DFT results

According to HISS, an isolated sheet of CaSb₂O₄ (No. 12) (layer count 1) has an E_vac − E_VBM of 6.06 eV.
According to DFT-PBEsol, the (100) RaAgPoF surface (No. 129) (7.0 Å thick) has an E_vac − E_VBM of 3.19 eV.
At the v2-sregTM level, the (110) surface of Na5Cl4Br (C2/m) (7.6 Å film) shows an E_vac − E_VBM of 6.53 eV.
At the mTASK level, the (110) surface of MgSO4 (I41/amd) (9.3 Å film) shows an E_vac − E_VBM of 8.30 eV.
According to HISS, the (001) Ba₂In₂O₅ surface (No. 12) (5.9 Å thick) has an E_vac − E_VBM of 6.46 eV.
According to DFT (LDA), the (110) ordered GeS₀.₅Te₀.₅ surface (No. 11) (6.6 Å thick) has an E_vac − E_VBM of 5.22 eV.
According to r2SCAN+D4, the (001) LaCuO₃ surface (No. 14) (12.5 Å thick) has an E_vac − E_VBM of 4.89 eV.
At the rev-vdW-DF2 level, the (100) ordered Cd₀.₂Zn₀.₈Se₀.₂Te₀.₈ surface (No. 44) (8.6 Å thick) shows an E_vac − E_VBM of 5.35 eV.
At the DFT-r2SCAN level, the (010) surface of In3BAs2Sb2 (Cm) (4.2 Å film) shows an E_vac − E_VBM of 5.15 eV.
At the DFT-PBEsol level, the (112̄0) BaIrGeO₆ surface (No. 149) (5.1 Å thick) (remark: not the ground state) shows an E_vac − E_VBM of 6.04 eV.
At the rev-vdW-DF2 level, the (110) LaCN₂F surface (No. 11) (9.4 Å thick) shows an E_vac − E_VBM of 5.53 eV.
According to DFT-r2SCAN, the (110) ordered Mg₀.₂Cd₀.₈O surface (No. 139) (6.9 Å thick) has an E_vac − E_VBM of 4.77 eV.
According to DFT-PBEsol, the (10-10) surface of MgCN2 (R-3m) (5.6 Å film) (remark: doubtful: the cells may differ in a second way, such as a distortion that only some of them made, so their differences needn't come from the stated change) has an E_vac − E_VBM of 5.22 eV.
According to DFT (LDA), the (101̄0) LiAuH₂ surface (No. 166) (9.1 Å thick) has an E_vac − E_VBM of 4.61 eV.
At the rMS-RPBEl level, the (112̄0) ordered Sc₀.₂In₀.₆Ga₀.₂N surface (No. 160) (6.9 Å thick) shows an E_vac − E_VBM of 4.67 eV.
At the DFT-r2SCAN level, Co at the Fe position in a sheet of YFeF₆ (25% Co-doped) shows an E_vac − E_VBM of 8.40 eV.
According to DFT-PBEsol, the (100) ordered In₀.₆Al₀.₄P₀.₄As₀.₆ surface (No. 44) (4.1 Å thick) has an E_vac − E_VBM of 5.31 eV.
According to DFT (LDA), the (100) CsTlCu₂Cl₄ surface (No. 23) (11.1 Å thick) has an E_vac − E_VBM of 5.42 eV.
According to DFT-r2SCAN, the (11-20) surface of Ga3AlAs4 (P3m1) (8.0 Å film) has an E_vac − E_VBM of 5.53 eV.
According to DFT (LDA), the (100) CaTiN₂ surface (No. 59) (5.4 Å thick) has an E_vac − E_VBM of 3.95 eV.
According to r2SCAN+D4, the (010) ordered Hg₀.₄Zn₀.₆S₀.₈Se₀.₂ surface (No. 8) (5.9 Å thick) has an E_vac − E_VBM of 6.02 eV.
According to DFT-PBEsol, the (112̄0) LaScO₃ surface (No. 187) (17.8 Å thick) has an E_vac − E_VBM of 4.86 eV.
At the HISS+SOC level, the (112̄0) PbVAsO₆ surface (No. 149) (7.5 Å thick) shows an E_vac − E_VBM of 8.26 eV.
According to HISS, a sheet of UO2F2 (R-3m) (4 layers) has an E_vac − E_VBM of 11.21 eV.
At the DFT-PBEsol level, the (010) honeycomb Li₂IrO₃ surface (8.4 Å thick) shows an E_vac − E_VBM of 5.25 eV.
At the DFT-HSE06 level, the (112̄0) CsIBr₂ surface (No. 166) (16.1 Å thick) shows an E_vac − E_VBM of 6.60 eV.
At the DFT-PBEsol level, the (110) Tl₂Cu₂SnSe₄ surface (No. 42) (12.0 Å thick) shows an E_vac − E_VBM of 5.17 eV.
At the HISS+SOC level, the (101̄0) Cs₂ThI₆ surface (No. 164) (21.7 Å thick) shows an E_vac − E_VBM of 6.40 eV.
According to DFT-PBEsol, a (110) thin film of MgSbSe₂Br (~11 Å thick, indexed on the ordered crystal's axes) has an E_vac − E_VBM of 5.76 eV.
At the DFT-HSE06 level, the (010) ordered InAs₀.₂Sb₀.₈ surface (No. 8) (9.1 Å thick) shows an E_vac − E_VBM of 5.00 eV.
According to HSE03+SOC, an isolated sheet of HfTeSe₄ (No. 12) (3 layers thick) has an E_vac − E_VBM of 5.63 eV.
At the r2SCAN+D3(BJ) level, an isolated sheet of HfSnPtSe₆ (No. 146) (2 layers thick) shows an E_vac − E_VBM of 6.03 eV.